{"compound": "Si0.5Ge0.5(100)-(2×1), with one H on each dimer atom", "system": "reaction Si-H* + MoCl5 → Si-Cl* + MoHCl4, 1.22 nm² cell, gas at 10 Pa", "method": "transition-state theory on HSE06-D3(BJ)//r2SCAN+rVV10", "remark": "r2SCAN+rVV10 missed its lab check on sticking probabilities; one random arrangement of the alloy; the saddle may be that of another motion; with estimated vibrations", "log10 of the net turnover frequency in s⁻¹ at 150 °C, neglecting competing reactions": 3.8, "log10 of the net turnover frequency in s⁻¹ at 250 °C, neglecting competing reactions": 3.2, "log10 of the net turnover frequency in s⁻¹ at 350 °C, neglecting competing reactions": 2.6, "log10 of the net turnover frequency in s⁻¹ at 450 °C, neglecting competing reactions": 2.2}
{"compound": "amorphous HfO2 with 6.7 OH per nm²", "system": "reaction [C8H17O3P]H* + HfCp(NMe2)3 → [C8H17O3P]Hf(C5H5)(NMe2)2* + HNMe2 (HfCp(NMe2)3 = (cyclopentadienyl)tris(dimethylamido)hafnium) at a full inhibitor layer of octylphosphonic acid (bound by OctPO3H2 + OH* → PC8H17O3* + H* + H2O; 5.0 per nm²), 1.19 nm² cell, gas at 10 Pa", "method": "transition-state theory on HSE06-D3(BJ)//r2SCAN+rVV10", "remark": "not checked against measurements; from a constrained structure, not a true saddle; one patch of a glass that a learned potential made; the reference layer relaxed to a lower form; with estimated vibrations", "Ea(from adsorbed state, 250 °C) in the Arrhenius rate law [eV]": 7.89, "log k (base 10, k in s⁻¹) for the surface reaction from the adsorbed state at 250 °C": -67.9, "log10 of the reactive sticking coefficient at 250 °C": -82.2}